{"compound": "4H-silicon carbide", "space_group": "P6₃mc", "system": "silicon-on-carbon antisite paired with the carbon vacancy (Si_C–V_C)", "method": "HSE", "remark": "Si_C–v_C can rearrange into a lower defect", "transition level above valence band (+2/+1) [eV]": 1.21, "transition level below conduction band (+2/+1) [eV]": 1.93, "transition level above valence band (+1/0) [eV]": 1.31, "transition level below conduction band (+1/0) [eV]": 1.83, "transition level above valence band (0/-1) [eV]": 2.73, "transition level below conduction band (0/-1) [eV]": 0.41}
{"compound": "tetragonal zinc tin antimonide", "space_group": "I4̄2d", "system": "lithium replacing zinc (Li_Zn)", "method": "DD-RSH-CAM", "transition level above valence band (0/-1) [eV]": 0.02, "transition level below conduction band (0/-1) [eV]": 0.63}